{"formula": "BaCuMnTe3", "sg": "Cmcm", "xc": "HSE06 hybrid DFT", "calculated bandgap [eV]": 0.00}
{"formula": "Sr2Al3Ge4 (strontium aluminum germanide)", "sg": "Cmce", "xc": "r2SCAN meta-GGA", "Al 3p orbital occupancy per atom": 2.0, "mean energy of the filled aluminum 3p states measured from the Fermi level [eV]": -4.16, "Ge 4s orbital occupancy per atom": 1.5, "mean energy of the filled germanium 4s states measured from the Fermi level [eV]": -8.07, "Ge 4p orbital occupancy per atom": 3.1, "mean energy of the filled germanium 4p states measured from the Fermi level [eV]": -2.53}
{"formula": "RbLiMn2Cl6 (rubidium lithium manganese chloride)", "sg": "C2/c", "xc": "r2SCAN+U+rVV10", "Li quadrupolar coupling magnitude [MHz]": 0.047, "highest zero-field quadrupole resonance frequency of the Li nuclei [MHz]": 0.027, "EFG tensor eigenvalue V_zz for Mn [×10²¹ V/m²]": 2.71, "EFG asymmetry parameter η at the Mn site": 0.87, "Mn quadrupolar coupling magnitude [MHz]": 21.6, "highest zero-field quadrupole resonance frequency of the Mn nuclei [MHz]": 5.84}
{"formula": "Hf4Nb2C3S3", "sg": "C2/c", "xc": "r2SCAN meta-GGA", "ρ × λ (worst axis) [×10⁻¹⁶ Ω m²]": 38.2}